Computed values

TaAsS (space group Immm) was studied in PET-MAD-S 1.6 (machine-learned potential), where its average volume per atom equals 17.5 Å³ per atom.

Within PET-OMat-S (machine-learned potential), Zn$_4$Hg$_2$S$_5$Se (space group P3m1, #156) is found to have an average volume per atom of 22.9 Å³ per atom.